First-principles data

| Formula | Space group | Case | Theory | Remark | Result |
|---|---|---|---|---|---|
| rhombohedral Ag2Ni3SbO8 | R-3m, no. 166 | - | DFT-LDA | - | D(E) averaged from about 0.4 eV below to about 0.4 eV above EF 0.470 states/eV per atom; spin polarization around the Fermi energy 63.29 %; largest atomic spin magnetic moment 0.744 μB |
| monoclinic WMoSe2Te2 | Pm, no. 6 | -1% uniaxial deformation along [100] | rev-vdW-DF2 | - | D(E) averaged from about 0.4 eV below to about 0.4 eV above EF 0.299 states/eV per atom; strain energy Es 1.155 meV/atom; uniaxial normal stress (compression negative) -1.536 GPa |
| CrNbO4 | Cmmm | no spin | GGA-PBE | doubtful | D(E) averaged from about 0.4 eV below to about 0.4 eV above EF 1.043 states/eV per atom |
| Ta2W2Se5Te3 | P3m1 | - | GGA-PBE | - | D(E) averaged from about 0.4 eV below to about 0.4 eV above EF 0.412 states/eV per atom |
| rhombohedral RuIr3O8 | R-3, no. 148 | - | rSCAN | doubtful | D(E) averaged from about 0.4 eV below to about 0.4 eV above EF 0.597 states/eV per atom |
| Cu3S2Se | P-6m2 | +1.2% uniaxial strain along [0001] | rev-vdW-DF2 | - | D(E) averaged from about 0.4 eV below to about 0.4 eV above EF 0.304 states/eV per atom |
| fct CoPt | - | spin polarisation off | GGA-PBEsol | - | D(E) averaged from about 0.4 eV below to about 0.4 eV above EF 2.099 states/eV per atom |
| hexagonal Ta3SnTe6 | P63/mcm, no. 193 | - | r²SCAN | doubtful | D(E) averaged from about 0.4 eV below to about 0.4 eV above EF 0.357 states/eV per atom |
| tetragonal Pb3SnRu2O9 | P4/mmm, no. 123 | - | vdW-DF-cx | - | D(E) averaged from about 0.4 eV below to about 0.4 eV above EF 0.397 states/eV per atom; spin polarization around the Fermi energy -15.35 %; largest atomic spin magnetic moment 1.179 μB |
| monoclinic HfTiN | Pm, no. 6 | - | DFT-LDA | - | D(E) averaged from about 0.4 eV below to about 0.4 eV above EF 0.500 states/eV per atom |
| orthorhombic WTe2 | Pmn21, no. 31 | +2% [010] uniaxial strain, lateral dimensions fixed | GGA-PBE | - | D(E) averaged from about 0.4 eV below to about 0.4 eV above EF 0.307 states/eV per atom |
| tetragonal ZnMnAs | P4/nmm, no. 129 | - | r²SCAN | - | D(E) averaged from about 0.4 eV below to about 0.4 eV above EF 0.565 states/eV per atom; largest atomic spin magnetic moment 3.843 μB |
| Ge11C | P3m1 | +1.6% biaxial strain in the (0001) plane | GGA-PBEsol | - | D(E) averaged from about 0.4 eV below to about 0.4 eV above EF 0.100 states/eV per atom; strain energy Es 5.443 meV/atom; mean in-plane stress σ∥ (positive = tensile) 2.569 GPa |
| AuAg9In2 | Cmmm | +1.2% biaxial strain in the (001) plane | GGA-PBE | - | D(E) averaged from about 0.4 eV below to about 0.4 eV above EF 0.298 states/eV per atom; mean in-plane stress σ∥ (positive = tensile) 0.562 GPa |
| rhombohedral Ti8C5 | R-3m, no. 166 | -3.6% isotropic strain within the (0001) plane | r²SCAN | - | D(E) averaged from about 0.4 eV below to about 0.4 eV above EF 0.475 states/eV per atom |
| CrWN2 | P-6m2 | - | rSCAN | - | D(E) averaged from about 0.4 eV below to about 0.4 eV above EF 0.582 states/eV per atom; spin polarization around the Fermi energy 74.51 % |